Calculated properties

Within HSE06, an As atom occupying a N lattice site (As$_{N}$) in La2 N2 Pt1 in I4/mmm, No. 139 (substituted fraction x = 1/10) is found to have a substitutional energy of 1.48 eV.
Within r2SCAN+D3(BJ), a H atom occupying an O lattice site (H$_{O}$) (site 1 of 4) in Mg2 O4 Si1 in Cmc2$_{1}$, No. 36 (substituted fraction x = 1/24) is found to have a substitutional energy of 7.45 eV.
Within BEEF-vdW, a B atom occupying a N lattice site (B$_{N}$) (next to 3 Hf, 2 Ti and 1 Zr) in Hf5 N4 Ti2 Zr1 in P1, No. 1 (substituted fraction x = 1/12) (remark: doubtful: it includes the strain energy of another functional's geometry) is found to have a substitutional energy of 2.31 eV.
A B atom occupying a C lattice site (B$_{C}$) in C2 Rh1 U2 in I4/mmm, No. 139 (substituted fraction x = 1/10) was studied in PBEsol, where its substitutional energy equals 0.85 eV.
Within MS-PBEl, Bi substituting for Sb (site 2 of 2) in Ga4As3Sb in Cm (1 in 6) (remark: doubtful: it includes the strain energy of another functional's geometry) is found to have a substitutional energy of 0.52 eV.
A Li atom occupying a W lattice site (Li$_{W}$) in O3 W1 in P$\bar{4}$2$_{1}$m, No. 113 (substituted fraction x = 1/8) was studied in SCAN+rVV10 (remark: doubtful: it includes the strain energy of another functional's geometry), where its substitutional energy equals 8.70 eV.
An Al atom occupying a Ge lattice site (Al$_{Ge}$) (site 6 of 8) in Ge8 Si3 Sn1 in P1, No. 1 (substituted fraction x = 1/16) was studied in WC (remark: doubtful: it includes the strain energy of another functional's geometry), where its substitutional energy equals 0.41 eV.
A Fe atom occupying a Pd lattice site (Fe$_{Pd}$) (next to 8 Pd and 4 Ta) in Pd6 Ta1 Te1 in P4/mmm, No. 123 (substituted fraction x = 1/24) was studied in r2SCAN, where its substitutional energy equals 0.72 eV.
Si substituting for Ti in cubic SrTiO3 in Pm-3m (1 in 8) was studied in optB88-vdW, where its substitutional energy equals 2.31 eV.
Within vdW-DF-C09, a Cu atom occupying a Ni lattice site (Cu$_{Ni}$) in Ca1 Ni2 O5 in Pmmn, No. 59 (substituted fraction x = 1/8) (remark: doubtful: it includes the strain energy of another functional's geometry) is found to have a substitutional energy of 0.88 eV.
Within PBEsol, a Be atom occupying a Si lattice site (Be$_{Si}$) (12-fold site) in Si2 Ti1 in C2/c, No. 15 (substituted fraction x = 1/20) is found to have a substitutional energy of 0.16 eV.
A S atom occupying a Se lattice site (S$_{Se}$) in Pd5 Se2 in P$\bar{1}$, No. 2 (substituted fraction x = 1/8) was studied in r2SCAN, where its substitutional energy equals -0.12 eV.